Simulation summary

compound & system & theory & remark & activation energy E$_{a}$ [eV] & reverse activation energy [eV] \\
\hline
otherwise clean Si(001)-(2×1) surface & reaction BH2* → BH* + H* (decomposition of an adsorbed fragment; the group's H moves to a surface Si atom that is three or more bonds from its site, and its B atom bonds to a surface Ge atom that is bonded to its site) at the two atoms of one dimer (Ge-BH2 and Ge-H), 2.36 nm² cell & HSE06-D3(BJ)//r2SCAN+rVV10 & r2SCAN+rVV10 missed its lab check on barriers; a state with two lone dangling bonds may have a lower, spin-polarized form; the surface rearranged as it relaxed & 1.60 & 1.29 \\